Simulation summary

Formula  Space group  Method  Result
Ba3InAs3  Pnma  r2SCAN+rVV10  me* (DOS) 0.68 m₀; conduction band effective density of states Nc at 300 K 1.4e+19 per cm³; spacing of the two lowest CBs 0.02 eV; effective mass of a hole (m*h) 0.81 m₀; DOS effective mass m*_DOS (holes) 1.1 m₀; effective DOS Nv (T = 300 K) 2.8e+19 per cm³
CaAu7  Fm-3m  r²SCAN  Ca 3d partial density of states at the Fermi level per eV per Ca atom 0.36; Au 5d partial density of states at the Fermi level per eV per Au atom 0.11